Simulation summary

- the product complex of the gas-phase protolysis NbCp(CO)4 + HCl → NbCl(CO)4 + CpH, singlet: r2SCAN-D4//ωB97X-D3(BJ) (remark: not checked against measurements) ΔH_298 with respect to the isolated reactants 84.5 kJ/mol
- product complex of the gas-phase protolysis Ru(CH3)Cp(CO)2 + CH3OH → Ru(CH3O)(CH3)(CO)2 + CpH, singlet: ωB97M-V//ωB97X-D3(BJ) (remark: not checked against measurements) ΔH_298 with respect to the isolated reactants 115.3 kJ/mol
- product complex of the gas-phase ligand exchange Ir(hfac)(CO)2 + Al(CH3)3 → Ir(CH3)(CO)2 + Al(hfac)(CH3)2, singlet; hfac: hexafluoroacetylacetonate: PW6B95-D3(BJ)//ωB97X-D3(BJ) (remark: not checked against measurements) ΔH_298 with respect to the isolated reactants -186.4 kJ/mol
- exit-channel complex of the gas-phase MoO2(C2H5)Cl + Zn(C2H5)2 → MoO2(C2H5)2 + Zn(C2H5)Cl ligand exchange, singlet: ωB97M-V//ωB97X-D3(BJ) (ωB97X-V for some structures) (remark: not checked against measurements) ΔH_298 with respect to the isolated reactants -107.3 kJ/mol
- pre-reaction complex of the gas-phase ligand exchange ZrH2Cl2 + AlH3 → ZrH3Cl + AlH2Cl, singlet: PBE0-D3(BJ)//ωB97X-D3(BJ) (remark: not checked against measurements) ΔH_298 with respect to the isolated reactants -186.2 kJ/mol
- post-reaction adduct of the gas-phase exchange reaction IrCl(CO)3 + Al(N(CH3)2)3 → Ir(N(CH3)2)(CO)3 + Al(N(CH3)2)2Cl, singlet: PW6B95-D3(BJ)//ωB97X-D3(BJ) (remark: not checked against measurements) ΔH_298 with respect to the isolated reactants -167.3 kJ/mol
- intermediate of the gas-phase ligand exchange Pt(CH3)2(cod) + GeH4 → PtH(CH3)(cod) + GeH3CH3, singlet, whose only reacting bonds are the old Pt-C and the new Pt-H; cod: 1,5-cyclooctadiene: PBE0-D3(BJ)//ωB97X-D3(BJ) (remark: not checked against measurements) ΔH_298 with respect to the isolated reactants 13.1 kJ/mol
- intermediate in the gas-phase ligand-exchange reaction IrCl(CO)3 + AlI3 → IrI(CO)3 + AlClI2, singlet, with both the old and the new bonds, off the path: r2SCAN-D4//ωB97X-D3(BJ) (remark: not checked against measurements) ΔH_298 with respect to the isolated reactants -98.4 kJ/mol